At the r2SCAN+rVV10 level, the W(110) surface carrying 10.6 adsorbed sulfur atoms per nm², with no termination before adsorption (periodic surface cell, 0.85 nm² in area) (remark: from a provisional projection) shows a bond-averaged S-W ICOHP for added S atoms with W coordination number 3 of -3.56 eV and a mean ICOBI per S–W bond, added S with 3 W neighbors of 0.59.